Calculated properties

Crystal, Space group, System, Functional, Remark, Result
"In-Ga-Zn oxide (amorphous, 2:2:1 metal atomic ratio)", -, "In atom (bonded to 6 O at 2.08 to 2.28 Å), quenched structure 7, no defects", HSE06 on r2SCAN geometries, "such values missed their lab check, which had only other elements; a learned potential made the glass", nuclear quadrupole interaction constant C_Q(¹¹⁵In) -217 MHz
an O vacancy with added 2 H near the interface of amorphous Al2O3 on bixbyite In2O3(001), -, 5.2 Å into the amorphous Al2O3 from interface 1, TASK, one site in one model; one charge is only metastable; the same calculation in HSE06 missed its lab check, +2/0 ionization level above the VBM of bixbyite In2O3 3.13 eV
the Ti vacancy on Si-terminated C54 TiSi2(111), -, "ideal cut, with a the shortest axis and c the longest", PBEsol + transition-state theory with r2SCAN vibrations, "the same calculation in r2SCAN missed its lab check on pure metals' adatoms; a lower path may exist; another, rearranged cut of this plane is lower", "log₁₀(D⊥ / cm² s⁻¹) of the defect at 300 °C, perpendicular to [-110] -27.6; log10 of the surface mass-transport diffusivity δD (cm³/s) at 100 °C across [-110], stoichiometric crystal -63.5; log10 of the surface mass-transport diffusivity δD (cm³/s) at 300 °C across [-110], stoichiometric crystal -44.3; log10 of the surface mass-transport diffusivity δD (cm³/s) at 400 °C across [-110], stoichiometric crystal -39.0"
"(Y,Ta)-codoped HfO2 in the non-polar Pbcn phase, with Y on 3.12% and Ta on 3.12% of cation sites", -, "σ = 0, single SQS configuration, Hf30YTaO64", DFT-PBEsol, not checked against measurements, shortest axis of the pseudocubic unit cell 4.912 Å; intermediate axis length of the pseudocubic unit cell 5.204 Å; longest edge of the pseudocubic cell 5.718 Å
gaseous TiBr, -, name: titanium monobromide, PBE0-D3(BJ)//ωB97X-D3(BJ), not checked against measurements, IE_ad 7.03 eV; EA (vertical) 0.99 eV; adiabatic EA 1.03 eV; first VDE of the corresponding monoanion 1.10 eV
Mo (molybdenum), "Im-3m, #229", "C-C pair (interstitial C), supercell of 108 sites, d(C–C) = 2.86 Å, 2 host neighbors in common, CN(C–Mo) = 6 each", RPBE on rescaled r2SCAN geometries, "not checked against measurements; the interaction reaches far, so further shells and periodic images may matter", binding energy Eb (positive values indicate an attractive interaction) 0.326 eV
adsorbed CH3 layer on Sc/Si-terminated ScSi(010) (lattice constants c < a < b), -, surface cell area 1.16 nm², rev-vdW-DF2, -, surface work function at 0.9 adsorbates/nm² 3.07 eV; mean atoms-in-molecules (Bader) net charge per adsorbate at 0.9 per square nanometre -0.67 e; surface work function at 3.4 adsorbates/nm² 3.40 eV; mean atoms-in-molecules (Bader) net charge per adsorbate at 3.4 per square nanometre -0.64 e; surface work function at 5.2 adsorbates/nm² 3.87 eV; mean atoms-in-molecules (Bader) net charge per adsorbate at 5.2 per square nanometre -0.62 e
first intermediate in the aqueous cleavage of the Si-C bond of SiF3-CH3 (a cluster model of a low-k organosilicate) by F⁻, -, "1 further explicit water, etchant at 1 mol/L, associative path; at this point: adduct", ωB97M-V/SMD//B3LYP-D4, -, WBI(Si–C_leaving) 0.78; IAO net charge q(Si) of the central atom 1.96 e; IAO charge on the leaving C -0.95 e
bare Cu(111), -, "inhibitor layer of hexafluoroacetylacetone (enol) (bound by Hhfac → C5HO2F6* + ½ H2), 1.48 nm² cell", optB88-vdW//r2SCAN+rVV10, r2SCAN+rVV10 missed its lab check on layers' densities and losses, "saturation coverage, until sites run out or further molecules gain over 0.5 eV less than the first 2.7 molecules per nm²"
Al(CH3)2Cp adsorbed on Al/Ir-terminated IrAl(110), -, -, optB88-vdW//rev-vdW-DF2, the same calculation in rev-vdW-DF2 missed its lab check on binding energies, adsorption free energy in the harmonic approximation at 200 °C and 10 Pa -1.09 eV; adsorption free energy in the harmonic approximation at 300 °C and 10 Pa -0.75 eV; adsorption free energy in the harmonic approximation at 400 °C and 10 Pa -0.41 eV
Si dangling bond (backed by two Si and one O) with P in place of the Si near the interface of HfO2 on Si(001), -, "d = 0.5 Å into Si, interface 1: upper Si(001)/HfO2", DFT-r2SCAN, one site in one model; a metastable level in HSE06; the same calculation in HSE06 missed its lab check, defect level (-1/-2) above EV of silicon 0.52 eV
wurtzite AlN doped with 16.7% In on the cation sites, -, "(0001)-oriented film at 0% biaxial strain, single Al40In8N48 special quasirandom structure, monodomain", r2SCAN+rVV10, -, "piezoelectric tensor component e33 at fixed internal coordinates -0.52 C/m²; internal-relaxation part of the piezoelectric stress coefficient e33 1.89 C/m²; elastic stiffness coefficient C33, clamped-ion contribution 450 GPa"